compound  system  theory  remark  ²⁷Al CQ [MHz]  net unpaired spin inside the atomic Voronoi polyhedron [electrons]
wurtzite aluminium nitride  vacancy–Mg defect pair (V_Al–Mg_Al), charge 0, spin 1, about Cs symmetry, nucleus: Al with 4 N at 1.87 to 1.88 Å, 3.81 Å from the atom with the most spin, mean of 2 alike  PBEsol on HSE06 geometries  the ground state is unsure; may be spin-contaminated  2.95  0.002
α-aluminum(III) oxide  substitutional Cr impurity at the Al site, charge -1, spin 2, about C1 symmetry, nucleus: Al with 6 O at 1.86 to 1.99 Å, 3.46 Å from the atom with the most spin  r2SCAN on HSE06 geometries  -  -3.99  0.003